Crystal & Symmetry & System & Method & Band gap of the bands used, in HSE06 with spin-orbit coupling [eV] \\
\hline
Cd3Te2S & Cc & temperature: 600, bands: hse06, carriers: electrons, doping: 19 & r2SCAN's bands fitted to HSE06's (with spin-orbit coupling) & 1.30 \\
Zn2GeSiAs4 & I-4 & - & r2SCAN's bands fitted to HSE06's (with spin-orbit coupling) & 1.34 \\
Lu$_{6}$WO$_{12}$ & R$\bar{3}$, #148 & temperature: 900, bands: hse06, carriers: electrons, doping: 19 & r2SCAN's bands fitted to HSE06's (with spin-orbit coupling) & 4.39 \\
Mg2SnSiAs4 & I-4 & - & r2SCAN's bands fitted to HSE06's (with spin-orbit coupling) & 1.80 \\
CaIn2P2 & P63/mmc & - & r2SCAN's bands fitted to HSE06's (with spin-orbit coupling) & 1.12 \\
potassium stannate (K$_{2}$SnO$_{3}$) & Pnma, #62 & - & r2SCAN's bands fitted to HSE06's (with spin-orbit coupling) & 3.99 \\
InSbS$_{3}$ & Pnma, #62 & - & r2SCAN's bands fitted to HSE06's (with spin-orbit coupling) & 2.00 \\
MgHg2Te3 & Cc & - & r2SCAN's bands fitted to HSE06's (with spin-orbit coupling) & 0.77 \\